First-principles data

We ran ωB97X-D3(BJ) on gaseous GeHI3 and found that its μ is 0.67 D. We ran ωB97X-D3(BJ) on gaseous RuHCl2I(CO)2 and found that its μ is 0.87 D. We ran ωB97X-D3(BJ) on gaseous Hf(NHSiH2NHSiH2OCH3)(CH3O)2Cp and found that its μ is 2.14 D. When gaseous V(NCO)4 (name: tetrakis(isocyanato)vanadium) is calculated with ωB97M-V without VV10//ωB97X-D3(BJ), the dipole moment μ is 0.01 D. We ran ωB97X-D3(BJ) on gaseous Sb(N(CH3)2)2(CH3) and found that its μ is 0.61 D. When gaseous TaH(CO)4 is calculated with ωB97X-D3(BJ), the μ is 0.60 D. We ran ωB97X-D3(BJ) on gaseous TaBr2Cl3 and found that its μ is 0.17 D. We ran ωB97X-D3(BJ) on gaseous Cu(SiHCl2)(acac) (acac: acetylacetonate) and found that its μ is 5.34 D. When gaseous AlC12H26NO3, the monomer of Al2(C11H23NO3)2(Me)2 (C11H23NO3 has SMILES COCCN(CC(C)(C)[O-])CC(C)(C)[O-]) (from the crystalline phase in P-1 with Z_prim = 1) is calculated with rev-vdW-DF2, the μ is 6.29 D and the lowest vibrational frequency in the harmonic approximation is 27 cm^-1. When gaseous Cu(C5H2F7N2)2 (C5H2F7N2 has SMILES N=C(C(F)=C([NH-])C(F)(F)F)C(F)(F)F) (from the crystal with space group P42/n, 4 formula units per primitive cell) is calculated with rev-vdW-DF2, the μ is 0.01 D, the lowest vibrational frequency in the harmonic approximation is 15 cm^-1 and the d_avg(Cu–N) is 1.942 angstrom. When gaseous Cr(C8H11N)(CO)3 (C8H11N has SMILES CN(C)c1ccccc1) (from the crystal with space group P-1, 4 formula units per primitive cell) is calculated with rev-vdW-DF2, the μ is 7.23 D, the lowest vibrational frequency in the harmonic approximation is 22 cm^-1 and the d_avg(Cr–C) is 2.098 angstrom. We ran ωB97X-D3(BJ) on gaseous Pt(acac)(OOH) (acac: acetylacetonate) and found that its μ is 3.93 D. When gaseous RhH2Cl is calculated with ωB97X-D3(BJ), the μ is 3.88 D. When gaseous Sn(CH3)2(NH2)2 is calculated with ωB97X-D3(BJ), the μ is 0.83 D. When gaseous MoO(OOH)Cl2 is calculated with ωB97X-D3(BJ), the μ is 3.34 D. We ran ωB97X-D3(BJ) on gaseous Nb((CH3)3CN)(N(CH3)2)2(NH2NH) and found that its μ is 2.73 D. When gaseous NbH2(SiHCl2)Cp2 is calculated with ωB97X-D3(BJ), the μ is 6.21 D. We ran ωB97X-D3(BJ) on gaseous Nb(NH2)4Cl and found that its μ is 4.61 D. When gaseous Os(cod)(C6H4F2) (C6H4F2 has SMILES Fc1ccc(F)cc1) (from the crystal with space group P212121, 4 formula units per primitive cell, hypothetical packing copied from the Ru analogue) is calculated with rev-vdW-DF2, the μ is 1.21 D and the d_avg(Os–C) is 2.211 angstrom. When gaseous TaH2(C2H5)Cp2 is calculated with ωB97X-D3(BJ), the μ is 2.75 D.